a free-standing (001) film of 6 cation layers cut from monoclinic (P21/c) HfO2, 1×2 cell, bare by HSE06 on r2SCAN+rVV10 geometries (remark: not checked against measurements) -> surface energy σ (mean of both faces) 1.50 J/m^2, total energy relative to the bulk m-phase (P21/c) 411.9 meV per cation, vacuum-level difference ΔE$_{vac}$ between the two sides (absolute value) 0.00 eV